First-principles data

cubic La$_3$Ga$_5$O$_{12}$ (space group #230) | HSE06 | computed band gap: 4.77 eV